- Pd5ZnSb (palladium zinc antimonide) (No. 123): DFT-LDA (remark: doubtful) DOS within ~0.2 eV of EF 0.491 states/eV per atom
- Fe5Mn3 intermetallic (No. 139): PBEsol+SOC DOS within ~0.2 eV of EF 1.193 states/eV per atom, largest local magnetic moment (spin contribution) 2.085 μB, largest orbital moment magnitude on any atom 0.047 μB
- WMoRu5Ag intermetallic (No. 38), +0.8% biaxial strain in the (001) plane: DFT (PBEsol) (remark: doubtful: the average over energy may be far from the value at the Fermi level itself, and can even change the other way) DOS within ~0.2 eV of EF 0.792 states/eV per atom
- famatinite-type Cu3SbSe4, -2.25% biaxial strain in the (110) plane, other dimensions held: BEEF-vdW DOS within ~0.2 eV of EF 0.255 states/eV per atom
- MgPt2Al intermetallic (No. 123), -0.5% uniaxial strain along [001]: r2SCAN meta-GGA DOS within ~0.2 eV of EF 0.274 states/eV per atom, average Fermi velocity 7.527 10⁵ m/s, energy difference ΔE with respect to the unstrained lattice 0.209 meV per atom, uniaxial stress (tension positive) -0.736 GPa
- MgTiCdGa intermetallic (No. 47), -1% biaxial strain in the (010) plane: DFT-LDA DOS within ~0.2 eV of EF 0.464 states/eV per atom, average Fermi velocity 4.299 10⁵ m/s, energy difference ΔE with respect to the unstrained lattice 1.916 meV per atom, average in-plane stress (σxx + σyy)/2 (tensile > 0) -1.875 GPa
- Co4PtAl5 intermetallic (No. 123), +0.8% biaxial strain in the (001) plane: optB88-vdW DOS within ~0.2 eV of EF 0.411 states/eV per atom
- Sc3RhNi2Ge3 (Amm2), +6.75% shear strain between [001] and [010]: DFT (PBEsol) DOS within ~0.2 eV of EF 0.509 states/eV per atom, energy difference ΔE with respect to the unstrained lattice 17.31 meV per atom, τ 5.269 GPa
- ZnGa6Al intermetallic (No. 123), at 10 GPa: M06-SX DOS within ~0.2 eV of EF 0.254 states/eV per atom
- PtCo3Ga4 intermetallic (No. 146): PBEsol+SOC DOS within ~0.2 eV of EF 0.800 states/eV per atom, largest local magnetic moment (spin contribution) 0.640 μB, largest orbital moment magnitude on any atom 0.034 μB
- MgLuPd4In2 (R-3m): LDA (VWN) DOS within ~0.2 eV of EF 0.378 states/eV per atom
- WCo7 (Fm-3m), on the lattice of WCu7: OFR2 DOS within ~0.2 eV of EF 0.988 states/eV per atom, spin polarisation in the vicinity of the Fermi level -71.62 %, largest local magnetic moment (spin contribution) 2.056 μB
- Ta5Mo3 intermetallic (No. 123): r2SCAN meta-GGA DOS within ~0.2 eV of EF 0.905 states/eV per atom
- hcp Ru, -1.6% biaxial strain in the (0001) plane: SCAN DOS within ~0.2 eV of EF 0.710 states/eV per atom, average Fermi velocity 7.544 10⁵ m/s, average in-plane stress (σxx + σyy)/2 (tensile > 0) -12.60 GPa
- Y2AgZn4Ga3 intermetallic (No. 115): HISS DOS within ~0.2 eV of EF 0.265 states/eV per atom
- Al5N3PAs (Imm2), +1% biaxial strain in the (010) plane: OFR2 DOS within ~0.2 eV of EF 0.034 states/eV per atom
- ordered Zr1.5Ti0.5CSn (No. 156), +3.6% uniaxial strain along [11-20]: r2SCAN+SOC DOS within ~0.2 eV of EF 0.409 states/eV per atom
- Rb3ReH6 (rubidium rhenium hydride) (No. 225): SCAN DOS within ~0.2 eV of EF 0.610 states/eV per atom, spin polarisation in the vicinity of the Fermi level -100 %, largest local magnetic moment (spin contribution) 1.882 μB
- PbSnBi2 intermetallic (No. 122): r2SCAN meta-GGA DOS within ~0.2 eV of EF 0.608 states/eV per atom
- FeCo4Si (iron cobalt silicide) (No. 12): r2SCAN meta-GGA DOS within ~0.2 eV of EF 0.692 states/eV per atom, spin polarisation in the vicinity of the Fermi level -50.49 %, largest local magnetic moment (spin contribution) 2.882 μB
- Ba2PtCu intermetallic (No. 160), -0.75% biaxial strain in the (0001) plane: HISS DOS within ~0.2 eV of EF 0.737 states/eV per atom, average Fermi velocity 3.950 10⁵ m/s, energy difference ΔE with respect to the unstrained lattice 1.072 meV per atom, average in-plane stress (σxx + σyy)/2 (tensile > 0) -0.579 GPa
- Zr2CN (No. 12), on the lattice of Ti2CN: DFT (PBEsol) DOS within ~0.2 eV of EF 0.216 states/eV per atom
- MoCo3Pt4 intermetallic (No. 139): vdW-DF DOS within ~0.2 eV of EF 1.232 states/eV per atom, spin polarisation in the vicinity of the Fermi level -31.85 %, largest local magnetic moment (spin contribution) 1.880 μB
- As2O2Te (No. 139): SCAN+rVV10 DOS within ~0.2 eV of EF 0.128 states/eV per atom
- CeCo3B2 (cerium cobalt boride) (No. 191), +3% biaxial strain in the (0001) plane, other dimensions held: GAM DOS within ~0.2 eV of EF 0.884 states/eV per atom, energy difference ΔE with respect to the unstrained lattice 26.94 meV per atom, average in-plane stress (σxx + σyy)/2 (tensile > 0) 12.63 GPa
- Te3As4 (No. 166), -1.2% biaxial strain in the (0001) plane: SCAN+rVV10 DOS within ~0.2 eV of EF 0.112 states/eV per atom, energy difference ΔE with respect to the unstrained lattice 2.526 meV per atom, average in-plane stress (σxx + σyy)/2 (tensile > 0) -1.366 GPa
- In3Al2N4Sb (No. 160), at 4.5 GPa: DFT-LDA DOS within ~0.2 eV of EF 0.170 states/eV per atom
- Pd3Ag2Bi (Cmmm): revTPSS DOS within ~0.2 eV of EF 0.390 states/eV per atom
- HfTiN (hafnium titanium nitride) (No. 129): BEEF-vdW DOS within ~0.2 eV of EF 0.553 states/eV per atom, Hill-averaged shear modulus GH 110.4 GPa, aggregate Young's modulus Y (VRH) 276.9 GPa, elastic stiffness c11 327.9 GPa, elastic stiffness c12 146.9 GPa, elastic stiffness c13 122.3 GPa
- Ca2MgAg4Ga3 intermetallic (No. 115): r2SCAN+SOC DOS within ~0.2 eV of EF 0.446 states/eV per atom
- ordered Sc2Cd0.5Zn0.5Cu (No. 166), +1.5% biaxial strain in the (0001) plane, other dimensions held: DFT (PBEsol) DOS within ~0.2 eV of EF 0.894 states/eV per atom, energy difference ΔE with respect to the unstrained lattice 5.243 meV per atom, average in-plane stress (σxx + σyy)/2 (tensile > 0) 2.972 GPa
- CaCoSb2 (P4/nmm), at 4 GPa: r2SCAN meta-GGA DOS within ~0.2 eV of EF 0.512 states/eV per atom, spin polarisation in the vicinity of the Fermi level -1.85 %, largest local magnetic moment (spin contribution) 0.900 μB